gaseous GeCl4(NHMe2), name: tetrachloro(dimethylamine)germanium
functional: ωB97M-V without VV10//ωB97X-D3(BJ)
remark: not checked against measurements
mean electronic polarisability at zero frequency: 18.0 Å^3

diffusion of the Si self-interstitial along the coincidence interface of tetragonal WSi2(110) with Ti-terminated TiN(111), matched at 4:9 surface cells, rotated by 0.2°, TiN strained by 1.2% and 0.4%
functional: PBEsol
remark: the same calculation in r2SCAN missed its lab check; an idealized interface
migration energy barrier in the [-111] direction: 0.86 eV
migration energy in the plane, orthogonal to [-111]: 0.86 eV
lowest-direction migration energy relative to bulk: 0.43 eV
migration barrier in the easiest direction minus the bulk's, plus the segregation energy: -2.62 eV

nitrogen adatom on a clean cobalt (0001) surface, coverage 1.19 per nm²
functional: r2SCAN+rVV10
E_def(surface): 0.24 eV
interaction energy between the distorted adsorbate and distorted surface: -5.23 eV
nonlocal dispersion component of E_ads: -0.11 eV
ΔZPE of adsorption: 0.09 eV
highest harmonic ν̃ of the adsorbate: 612 cm⁻¹

Sc2RuIn (P4/mmm), averaged over orientations, single crystal with fully diffuse surfaces
functional: PBEsol + a Boltzmann size-effect model
remark: not checked against measurements; its bulk resistivity comes from a calculation that missed its lab check
ρ(295 K) of a square wire, w = h = 5 nm: 54.4 uOhm cm
ρ(295 K) of a square wire, w = h = 10 nm: 34.1 uOhm cm
ρ(295 K) of a square wire, w = h = 20 nm: 23.9 uOhm cm
ρ(295 K) of a square wire, w = h = 50 nm: 18.0 uOhm cm

cubic diamond (C), substitutional chlorine, charge -2, spin 1/2, about Cs symmetry, nucleus: C with 4 C at 1.54 to 1.56 Å, 2.55 Å from the atom with the most spin, mean of 2 alike
functional: HSE06
isotropic ¹³C hyperfine coupling constant: 12.1 MHz
¹³C anisotropic hyperfine parameter b (A∥ = a + 2b): 1.06 MHz
net unpaired spin inside the atomic Voronoi polyhedron: 0.009 electrons
s contribution to the site's PAW-sphere spin magnetisation: 0.002 electrons
l = 1 component of the spin population in the atom's PAW sphere: 0.005 electrons

reaction CoCl2* + SiH3* → CoCl* + SiH3Cl* on the Co/Si-terminated CoSi(100) surface
functional: rev-vdW-DF2
remark: this method puts whole depositions too far uphill
reaction energy for separately adsorbed reactants and products: 0.53 eV

rock-salt YP (Fm-3m)
functional: PBEsol
lattice constant a: 5.603 Å
observed: a = 5.661 Å (NaCl type)

diamond-cubic Ge, hydrogen at an interstitial site complexed with a germanium vacancy, net spin 0 μB at charge -1 and 1 μB at charge -2
functional: DD-r2SCAN
remark: the spin is unsure; depends on the cell's size; such values missed their lab check
vertical emission energy for radiative electron capture at charge state -1: 0.31 eV
vertical photoionisation energy for electron release from charge state -2: 0.37 eV
vertical PL energy, valence band hole captured by the defect at q = -2: 0.34 eV
vertical photoionisation energy for hole release from charge state -1: 0.39 eV